DFT results

[r2SCAN ΔSCF on r2SCAN+rVV10 geometries] bare TiN(100) surface, surface Ti atom (bonded to 5 N, and to C of the adsorbate; 0.1 Å below the adsorbate-free surface's top heavy atom; one of 2 alike) beside intact adsorbed AlMe3, at a coverage of 0.86/nm² (remark: its lab check passed, but had no case like this): Ti 2p3/2 CLS relative to the substrate component = 0.07 eV, initial-state contribution to the substrate-referenced titanium 2p3/2 binding-energy shift = 0.17 eV, final-state contribution to the Ti 2p3/2 core-level shift relative to the substrate peak = -0.10 eV
[r2SCAN ΔSCF on r2SCAN+rVV10 geometries] clean C54-TiSi2(001) slab, surface Ti atom (bonded to 8 Si, and to I of the adsorbate; 0.1 Å above the adsorbate-free surface's top heavy atom; one of 2 alike) beside reacted SiH2I2 (split into SiH2 (on Si and Ti) and 2 × I (on Ti)), at a coverage of 0.64/nm² (remark: its lab check passed, but had no case like this; the thin slab distorts; the surface is metastable, as it has a lower form; other products may be lower): Ti 2p3/2 CLS relative to the substrate component = 0.72 eV, initial-state contribution to the substrate-referenced titanium 2p3/2 binding-energy shift = 1.01 eV, final-state contribution to the Ti 2p3/2 core-level shift relative to the substrate peak = -0.29 eV